Simulation summary

Task: estimate the r2SCAN+rVV10 result for the interface between Pd(111) and rock salt-structured TaN(001) (remark: this method failed its lab check).
Answer: equilibrium wetting angle θ_eq 14 °

Task: estimate the r2SCAN+rVV10 result for the interface between Pt(111) and Ga-terminated Ti₂GaC(0001) (remark: this method failed its lab check).
Answer: equilibrium wetting angle θ_eq 0 °

Task: estimate the r2SCAN+rVV10 result for the interface between Co(0001) and LiAlO₂(100) (remark: this method failed a lab check: a work of adhesion's change between two substrates).
Answer: equilibrium wetting angle θ_eq 143 °

Q: What does r2SCAN+rVV10 give for the interface between Sc(0001) and rock salt-structured TaN(001) (remark: this method failed its lab check)?
A: The equilibrium wetting angle θ_eq is 0 °.